Calculated properties

r2SCAN+rVV10 with HSE06 band edges gives Ni3Sn4 (001) deposited on AgGaTe2 (103) (remark: this method failed a lab check: a barrier's change between two metals on one substrate) a φBn of 0.585 eV and a φBp of 0.474 eV.
r2SCAN+rVV10 predicts that AgSbF6 (100) on an AgInO2 (01-12) substrate has a work of separation W_sep of 0.728 J m⁻², a shortest nearest-neighbour distance across the interface of 2.35 angstrom and an interface dipole of -0.0678 eV.